Simulation summary

With LDA, we obtain for InAl2As3 (#119) a calculated band-gap energy of 0.83 eV.
Calculations on YScInAl (#99) with r²SCAN+D3(BJ)-ATM yield a heat of formation of -0.52 eV atom⁻¹.